{"formula": "3C-carborundum", "sg": "No. 216", "case": "germanium in an interstitial position (Geᵢ), lowest-energy structure on the migration pathway", "xc": "DD-r²SCAN", "remark": "a rival form or path lies close; not checked against measurements", "P_min (q = 0), lowest principal value of the elastic dipole tensor P_ij (P > 0 for expansion) [eV]": 18.3, "middle principal value of the elastic dipole tensor P_ij at q = 0 (positive = expands the crystal) [eV]": 36.7, "P_1 in the 0 charge state (elastic dipole principal values ordered P_1 ≥ P_2 ≥ P_3, positive for dilatation of the crystal) [eV]": 50.2}
{"formula": "ligand exchange in water ([Zn(NO₃)(H₂O)₅]⁺ + NO₃⁻ ⇄ [Zn(NO₃)₂(H₂O)₄] + H₂O)", "case": "ligand, in any protonation state: nitrate", "xc": "PBE0-D3(BJ)/SMD//B3LYP-D4 with no outer waters", "remark": "the same calculation in ωB97M-V/SMD missed its lab check; the method's mean absolute error on like measurements is 8.8 log units", "decadic logarithm of the complexation constant at 25 °C": 1.0}
{"formula": "α-tin(II) oxide", "case": "chromium in an interstitial position (Crᵢ), dopant-favourable growth limit, μ_Cr − μ_Cr(elemental) = -1.87 eV", "xc": "r²SCAN+rVV10 with HSE06 band edges", "remark": "an unsure finite-size correction; a lower state may be missing; not checked against measurements", "defect formation energy at the valence band maximum (q = +1) [eV]": 3.27, "defect formation energy at the valence band maximum (q = 0) [eV]": 3.54, "defect formation energy at the valence band maximum (q = -1) [eV]": 4.23, "formation energy ΔE_f with the Fermi level at the center of the bandgap [eV]": 3.41}
{"formula": "4H-SiC (P63mc) with Sb on 6.25% of the Si sites (3.0×10²¹ cm⁻³)", "case": "periodic array of neutral dopants, site beside 4 C (quasi-cubic), at the undoped r2SCAN lattice, site symmetry 3m, no spin-orbit coupling", "xc": "LAK on r²SCAN geometries", "remark": "the same calculation in HSE06 missed its lab check; another form is close in energy, and other methods may prefer it; the Fermi level is uncertain", "E_F − E_V [eV]": 3.360}
{"formula": "Hf₀.₅Zr₀.₅O₂ (polar orthorhombic Pca2₁) doped with Sr on 3.12% of the cation sublattice and charge-balanced by vacancies on 1.56% of O sites", "case": "(111) film, -3% biaxial strain, Zr₁₆Hf₁₅SrO₆₃ SQS cell, single domain, axis 1 = long axis, axis 3 ∥ P (fluorite reference)", "xc": "DFT (r2SCAN)", "remark": "not checked against measurements", "second-order elastic constant C11 [GPa]": 415, "second-order elastic constant C22 [GPa]": 391, "second-order elastic constant C33 [GPa]": 377, "second-order elastic constant C23 [GPa]": 129, "second-order elastic constant C13 [GPa]": 135, "second-order elastic constant C12 [GPa]": 171}
{"formula": "vapor-phase elimination of atomic F from ZrF(OH)₃ to give Zr(OH)₃", "xc": "r²SCAN-D4//ωB97X-D3(BJ)", "remark": "not checked against measurements", "bond cleavage energy at 0 K [eV]": 6.66}
{"formula": "Si-H cleavage by OH⁻(aq) in SiH(SiH₃)₂-H (cluster model for Si)", "case": "2 additional explicit H₂O, etchant at 1 mol L⁻¹, associative reaction path", "xc": "PBE0-D3(BJ)/SMD//B3LYP-D4", "remark": "this method missed its lab check", "reactant-complex free energy at 25 °C, referenced to the free reactants [kJ/mol]": 31.9, "relative Gibbs energy of TS1 (Si-O formation, 25 °C, separated reactants taken as zero) [kJ/mol]": 41.4, "Gibbs free energy of the first intermediate (adduct) relative to the separated reactants at 25 °C [kJ/mol]": 26.0, "second-intermediate free energy referenced to the free reactants (bond broken, entering group bonded to the centre, 25 °C) [kJ/mol]": 43.0, "free energy of the product complex with respect to the isolated reactants at 25 °C [kJ/mol]": -53.6}
{"formula": "gas-phase dissociative electron attachment e⁻ + SbCl2(NHMe) → SbCl2 + NHMe⁻", "xc": "r²SCAN-D4//ωB97X-D3(BJ)", "remark": "not checked against measurements", "thermodynamic threshold energy at 0 K [eV]": 2.18}